Computed values

Calculations on the (001) surface of diamond cubic Si (Fd-3m) (4.1 Å film, hydrogen-capped) with DFT-PBEsol yield an electron affinity χ of 3.51 eV. With rSCAN, we obtain for an atomically thin sheet of GaInSSe (R3m, rhombohedral) (layer count 3) an electron effective mass m* of 0.18 m₀. Calculations on a (100)-oriented surface of ordered PtGe0.5Si0.5 (Pmn21, orthorhombic) (slab thickness = 5.5 Å) with DFT-PBEsol yield a vacuum work function of 4.72 eV. With DFT-PBE, we obtain for Sn2NaAs2 (C2/m, monoclinic) (remark: doubtful) a DOS within ~0.4 eV of E_F of 0.308 states/eV per atom. Calculations on a neutral C vacancy in Nb3C2I (P-3m1) (24-atom cell, from the pure elements) with DFT-PBEsol yield an E_form of 1.39 eV. Calculations on RhRu11 (Amm2, orthorhombic) with DFT-r2SCAN yield a DOS within ~0.4 eV of E_F of 0.790 states/eV per atom. With MACE-MPA-0+D3(BJ) (machine-learned potential), we obtain for HfGeO4 (Cmmm, orthorhombic) a G_VRH of 105.4 GPa, an E_VRH of 269.4 GPa, a Voigt-Reuss-Hill Poisson ratio ν_VRH of 0.278, a speed of sound (longitudinal, polycrystalline) of 6.583 km/s, a v_t (polycrystal) of 3.649 km/s and a θ_D^el of 543.8 K. Calculations on a (001)-oriented surface of alpha-Ge (hydrogen-terminated film, 8.5 Å thick) with DFT-r2SCAN yield a computed direct band gap of 1.614 eV. With r2SCAN+rVV10, we obtain for NiPd2IrGe2 (P-4m2, tetragonal) a computed E_gap of 0.00 eV. With DFT-r2SCAN, we obtain for neutral interstitial tellurium in ZrTe2 (P-3m1, trigonal) (Te-rich limit, 27-atom supercell) (remark: doubtful: it includes the strain energy of another functional's geometry) an E_form of 3.91 eV. Calculations on ZnPb5Te6 (C2/m, monoclinic) with DFT-r2SCAN yield a lattice parameter a of 7.886 Å, a b lattice parameter of 13.54 Å, a cell length c of 7.906 Å, a ρ of 7.811 g cm⁻³, a ⟨d_NN⟩ of 3.070 Å and a mean separation ⟨d⟩ between zinc and its 6 closest neighbors of 2.985 Å. With DFT-PBEsol, we obtain for the (001) surface of In2MoO6 (P42/mnm) (19.3 Å film) a computed direct band gap of 0.857 eV.